DFT results

According to ωB97X-D3(BJ), gaseous YEt2(NH2) (name: amidodiethylyttrium) has a stockholder (Hirshfeld) charge on Y of 0.74 e, a charge per ethyl group (Hirshfeld) of -0.22 e and a Hirshfeld charge of the amido ligand of -0.29 e.